- ordered CdS0.2Se0.8 [I-4], (100) facet, 4.8 Å film: HISS electron affinity χ 4.01 eV
- calcium nitride hydride (Ca2NH) [R-3m], (11-20) facet, 7.1 Å film: HISS electron affinity χ 1.25 eV